DFT results

tetragonal Ag₂HgI₄, CB electrons
functional: HSE06 with spin–orbit coupling
Seebeck coefficient S at T = 600 K and doping concentration 1e+18 cm⁻³: -417 uV/K
Seebeck coefficient S at T = 600 K and doping concentration 1e+19 cm⁻³: -227 uV/K
Seebeck coefficient S at T = 600 K and doping concentration 1e+20 cm⁻³: -91 uV/K

monoclinic ZrSe₃ in P2₁/m, CB electrons
functional: r2SCAN with spin–orbit coupling
remark: The undoped crystal's own electrons and holes change the coefficient by 10 μV/K or more up to 10¹⁸ per cm³ at 600 K and up to 10¹⁹ at 900 K, and the second set's often at heavier doping and lower temperature too. Those values hang on the gap, and on giving electrons and holes the same relaxation time. r2SCAN usually makes a gap too narrow. HSE06 gives these bands a gap of 0.93 eV
Seebeck coefficient S at T = 600 K and doping concentration 1e+18 cm⁻³: -499 uV/K
Seebeck coefficient S at T = 600 K and doping concentration 1e+19 cm⁻³: -448 uV/K
Seebeck coefficient S at T = 600 K and doping concentration 1e+20 cm⁻³: -255 uV/K
Seebeck coefficient S at T = 600 K and doping concentration 1e+21 cm⁻³: -95 uV/K

rhombohedral Ca₃CoScO₆ in R-3c, free holes
functional: r2SCAN+U with spin–orbit coupling
Seebeck coefficient S at T = 600 K and doping concentration 1e+18 cm⁻³: 752 uV/K
Seebeck coefficient S at T = 600 K and doping concentration 1e+19 cm⁻³: 554 uV/K
Seebeck coefficient S at T = 600 K and doping concentration 1e+20 cm⁻³: 358 uV/K
Seebeck coefficient S at T = 600 K and doping concentration 1e+21 cm⁻³: 181 uV/K

rhombohedral Al4C3 in R-3m, holes
functional: HSE06 with spin–orbit coupling
Seebeck coefficient S at T = 600 K and doping concentration 1e+18 cm⁻³: 730 uV/K
Seebeck coefficient S at T = 600 K and doping concentration 1e+19 cm⁻³: 532 uV/K
Seebeck coefficient S at T = 600 K and doping concentration 1e+20 cm⁻³: 334 uV/K
Seebeck coefficient S at T = 600 K and doping concentration 1e+21 cm⁻³: 139 uV/K

triclinic SnS in P-1, CB electrons
functional: r2SCAN with spin–orbit coupling
remark: The undoped crystal's own electrons and holes change the coefficient by 10 μV/K or more up to 10¹⁸ per cm³ at 900 K, and the second set's often at heavier doping and lower temperature too. Those values hang on the gap, and on giving electrons and holes the same relaxation time. r2SCAN usually makes a gap too narrow. HSE06 gives these bands a gap of 0.99 eV
Seebeck coefficient S at T = 600 K and doping concentration 1e+18 cm⁻³: -457 uV/K
Seebeck coefficient S at T = 600 K and doping concentration 1e+19 cm⁻³: -264 uV/K
Seebeck coefficient S at T = 600 K and doping concentration 1e+20 cm⁻³: -105 uV/K

RbNaMgP2O7 in Cmc21, electrons
functional: HSE06 with spin–orbit coupling
Seebeck coefficient S at T = 600 K and doping concentration 1e+18 cm⁻³: -508 uV/K
Seebeck coefficient S at T = 600 K and doping concentration 1e+19 cm⁻³: -312 uV/K
Seebeck coefficient S at T = 600 K and doping concentration 1e+20 cm⁻³: -134 uV/K

tetragonal GeSiS₄ in I-4, CB electrons
functional: HSE06 with spin–orbit coupling
Seebeck coefficient S at T = 600 K and doping concentration 1e+18 cm⁻³: -599 uV/K
Seebeck coefficient S at T = 600 K and doping concentration 1e+19 cm⁻³: -402 uV/K
Seebeck coefficient S at T = 600 K and doping concentration 1e+20 cm⁻³: -213 uV/K
Seebeck coefficient S at T = 600 K and doping concentration 1e+21 cm⁻³: -83 uV/K

scheelite-type SmAsO₄, CB electrons
functional: hybrid DFT (HSE06)
Seebeck coefficient S at T = 600 K and doping concentration 1e+18 cm⁻³: -604 uV/K
Seebeck coefficient S at T = 600 K and doping concentration 1e+19 cm⁻³: -412 uV/K
Seebeck coefficient S at T = 600 K and doping concentration 1e+20 cm⁻³: -254 uV/K
Seebeck coefficient S at T = 600 K and doping concentration 1e+21 cm⁻³: -134 uV/K

monoclinic CaY₂Te₄ in P2/m, free holes
functional: HSE06 with spin–orbit coupling
Seebeck coefficient S at T = 600 K and doping concentration 1e+18 cm⁻³: 501 uV/K
Seebeck coefficient S at T = 600 K and doping concentration 1e+19 cm⁻³: 310 uV/K
Seebeck coefficient S at T = 600 K and doping concentration 1e+20 cm⁻³: 154 uV/K
Seebeck coefficient S at T = 600 K and doping concentration 1e+21 cm⁻³: 46 uV/K

orthorhombic Ca₂MgSb₂ in Cmc2₁, CB electrons
functional: HSE06 with spin–orbit coupling
Seebeck coefficient S at T = 600 K and doping concentration 1e+18 cm⁻³: -472 uV/K
Seebeck coefficient S at T = 600 K and doping concentration 1e+19 cm⁻³: -277 uV/K
Seebeck coefficient S at T = 600 K and doping concentration 1e+20 cm⁻³: -108 uV/K

tetragonal CaWO₄ in I4₁/a, free holes
functional: r2SCAN with spin–orbit coupling
Seebeck coefficient S at T = 600 K and doping concentration 1e+18 cm⁻³: 809 uV/K
Seebeck coefficient S at T = 600 K and doping concentration 1e+19 cm⁻³: 610 uV/K
Seebeck coefficient S at T = 600 K and doping concentration 1e+20 cm⁻³: 413 uV/K
Seebeck coefficient S at T = 600 K and doping concentration 1e+21 cm⁻³: 222 uV/K

Sr4GaTaO8 in Cmmm, electrons
functional: HSE06 with spin–orbit coupling
Seebeck coefficient S at T = 600 K and doping concentration 1e+18 cm⁻³: -646 uV/K
Seebeck coefficient S at T = 600 K and doping concentration 1e+19 cm⁻³: -449 uV/K
Seebeck coefficient S at T = 600 K and doping concentration 1e+20 cm⁻³: -258 uV/K
Seebeck coefficient S at T = 600 K and doping concentration 1e+21 cm⁻³: -113 uV/K

Ruddlesden–Popper Cs₂SnI₂Cl₂, free holes
functional: r2SCAN with spin–orbit coupling
Seebeck coefficient S at T = 600 K and doping concentration 1e+18 cm⁻³: 489 uV/K
Seebeck coefficient S at T = 600 K and doping concentration 1e+19 cm⁻³: 291 uV/K
Seebeck coefficient S at T = 600 K and doping concentration 1e+20 cm⁻³: 102 uV/K

orthorhombic In₂S₃ in Imm2, free holes
functional: r2SCAN with spin–orbit coupling
Seebeck coefficient S at T = 600 K and doping concentration 1e+18 cm⁻³: 677 uV/K
Seebeck coefficient S at T = 600 K and doping concentration 1e+19 cm⁻³: 478 uV/K
Seebeck coefficient S at T = 600 K and doping concentration 1e+20 cm⁻³: 282 uV/K
Seebeck coefficient S at T = 600 K and doping concentration 1e+21 cm⁻³: 99 uV/K

Sr2LaTaN4 in Pmn21, electrons
functional: HSE06 with spin–orbit coupling
Seebeck coefficient S at T = 600 K and doping concentration 1e+18 cm⁻³: -610 uV/K
Seebeck coefficient S at T = 600 K and doping concentration 1e+19 cm⁻³: -412 uV/K
Seebeck coefficient S at T = 600 K and doping concentration 1e+20 cm⁻³: -222 uV/K
Seebeck coefficient S at T = 600 K and doping concentration 1e+21 cm⁻³: -71 uV/K

Sr2GaTaO6 in I4/m, electrons
functional: HSE06 with spin–orbit coupling
Seebeck coefficient S at T = 600 K and doping concentration 1e+18 cm⁻³: -706 uV/K
Seebeck coefficient S at T = 600 K and doping concentration 1e+19 cm⁻³: -509 uV/K
Seebeck coefficient S at T = 600 K and doping concentration 1e+20 cm⁻³: -316 uV/K
Seebeck coefficient S at T = 600 K and doping concentration 1e+21 cm⁻³: -153 uV/K

Sr3TeSe2 in P-3m1, holes
functional: r2SCAN with spin–orbit coupling
Seebeck coefficient S at T = 600 K and doping concentration 1e+18 cm⁻³: 542 uV/K
Seebeck coefficient S at T = 600 K and doping concentration 1e+19 cm⁻³: 346 uV/K
Seebeck coefficient S at T = 600 K and doping concentration 1e+20 cm⁻³: 167 uV/K
Seebeck coefficient S at T = 600 K and doping concentration 1e+21 cm⁻³: 61 uV/K

tetragonal CuMg₁₄AlO₁₆ in P4/mmm, CB electrons
functional: HSE06 with spin–orbit coupling
Seebeck coefficient S at T = 600 K and doping concentration 1e+18 cm⁻³: -449 uV/K
Seebeck coefficient S at T = 600 K and doping concentration 1e+19 cm⁻³: -255 uV/K
Seebeck coefficient S at T = 600 K and doping concentration 1e+20 cm⁻³: -94 uV/K

AgIrS2 in P21/m, holes
functional: r2SCAN with spin–orbit coupling
remark: The undoped crystal's own electrons and holes change the coefficient by 10 μV/K or more up to 10¹⁸ per cm³ at 900 K, and the second set's often at heavier doping and lower temperature too. Those values hang on the gap, and on giving electrons and holes the same relaxation time. r2SCAN usually makes a gap too narrow. HSE06 gives these bands a gap of 1.82 eV
Seebeck coefficient S at T = 600 K and doping concentration 1e+18 cm⁻³: 710 uV/K
Seebeck coefficient S at T = 600 K and doping concentration 1e+19 cm⁻³: 512 uV/K
Seebeck coefficient S at T = 600 K and doping concentration 1e+20 cm⁻³: 314 uV/K
Seebeck coefficient S at T = 600 K and doping concentration 1e+21 cm⁻³: 130 uV/K

triclinic SrBi₂B₄O₁₀ in P-1, free holes
functional: HSE06 with spin–orbit coupling
Seebeck coefficient S at T = 600 K and doping concentration 1e+18 cm⁻³: 737 uV/K
Seebeck coefficient S at T = 600 K and doping concentration 1e+19 cm⁻³: 538 uV/K
Seebeck coefficient S at T = 600 K and doping concentration 1e+20 cm⁻³: 339 uV/K
Seebeck coefficient S at T = 600 K and doping concentration 1e+21 cm⁻³: 133 uV/K

monoclinic K₂LiVO₄ in C2/m, CB electrons
functional: r2SCAN with spin–orbit coupling
remark: The electrons are so heavy that they may hop rather than move in bands, which the calculation assumes
Seebeck coefficient S at T = 600 K and doping concentration 1e+18 cm⁻³: -832 uV/K
Seebeck coefficient S at T = 600 K and doping concentration 1e+19 cm⁻³: -634 uV/K
Seebeck coefficient S at T = 600 K and doping concentration 1e+20 cm⁻³: -435 uV/K
Seebeck coefficient S at T = 600 K and doping concentration 1e+21 cm⁻³: -238 uV/K

Cs2TeO3 in P321, electrons
functional: r2SCAN with spin–orbit coupling
Seebeck coefficient S at T = 600 K and doping concentration 1e+18 cm⁻³: -713 uV/K
Seebeck coefficient S at T = 600 K and doping concentration 1e+19 cm⁻³: -515 uV/K
Seebeck coefficient S at T = 600 K and doping concentration 1e+20 cm⁻³: -319 uV/K
Seebeck coefficient S at T = 600 K and doping concentration 1e+21 cm⁻³: -135 uV/K

PbCl2-type ThS₂, CB electrons
functional: HSE06 with spin–orbit coupling
Seebeck coefficient S at T = 600 K and doping concentration 1e+18 cm⁻³: -526 uV/K
Seebeck coefficient S at T = 600 K and doping concentration 1e+19 cm⁻³: -330 uV/K
Seebeck coefficient S at T = 600 K and doping concentration 1e+20 cm⁻³: -147 uV/K

orthorhombic Sr₃GeS₄ in Pmn2₁, CB electrons
functional: r2SCAN with spin–orbit coupling
Seebeck coefficient S at T = 600 K and doping concentration 1e+18 cm⁻³: -572 uV/K
Seebeck coefficient S at T = 600 K and doping concentration 1e+19 cm⁻³: -374 uV/K
Seebeck coefficient S at T = 600 K and doping concentration 1e+20 cm⁻³: -183 uV/K
Seebeck coefficient S at T = 600 K and doping concentration 1e+21 cm⁻³: -77 uV/K